Compound, Case, Method, Remark, Result
reaction Ru(acac)3* + O* → Ru(acac)2* + CH3C(O)2CHC(CH3)O* on Ru(10-15), acac: acetylacetonate, harmonic transition-state theory on optB88-vdW//rev-vdW-DF2, "the same calculation in rev-vdW-DF2 missed its lab check on barriers; the saddle is only one stage's, and another may be higher; the barrier may be far too high, as the path may not begin at the reactant's lowest pose; DFT didn't follow the whole path", "log10 of the forward rate constant in s⁻¹ at 200 °C, per site at unit coverages -9.5; log10 of the forward rate constant in s⁻¹ at 300 °C, per site at unit coverages -5.7; log10 of the forward rate constant in s⁻¹ at 400 °C, per site at unit coverages -3.1; log10 of the backward rate constant in site⁻¹ s⁻¹ at 300 °C and unit coverages -9.4"
dissociation step *Mo(CO)₂ → *Mo(CO) + *CO on the (111) facet of Mo, -, harmonic transition-state theory on rev-vdW-DF2, this method missed its lab check on barriers; the saddle has no imaginary mode on a rigid slab, log10 of the forward rate constant in s⁻¹ at 200 °C 9.4; log10 of the forward rate constant in s⁻¹ at 300 °C 10.2; log10 of the forward rate constant in s⁻¹ at 400 °C 10.7; log10 of the backward rate constant in site⁻¹ s⁻¹ at 300 °C and unit coverages 10.1
the reaction NiCl* → Ni* + Cl* on Al/Ni-terminated NiAl(110), -, harmonic transition-state theory on r2SCAN+rVV10//rev-vdW-DF2, the same calculation in rev-vdW-DF2 missed its lab check on barriers, log10 of the forward rate constant in s⁻¹ at 200 °C 7.5; log10 of the forward rate constant in s⁻¹ at 300 °C 8.4; log10 of the forward rate constant in s⁻¹ at 400 °C 9.0; log10 of the backward rate constant in site⁻¹ s⁻¹ at 300 °C and unit coverages 11.9
the reaction CH3CHCH* → CH3CCH* + H* on Si-terminated C49-TiSi2(021) (axes a < c < b), -, harmonic transition-state theory on optB88-vdW//rev-vdW-DF2, the same calculation in rev-vdW-DF2 missed its lab check on barriers, log10 of the forward rate constant in s⁻¹ at 200 °C 3.0; log10 of the forward rate constant in s⁻¹ at 300 °C 4.6; log10 of the forward rate constant in s⁻¹ at 400 °C 5.8; log10 of the backward rate constant in site⁻¹ s⁻¹ at 300 °C and unit coverages 6.7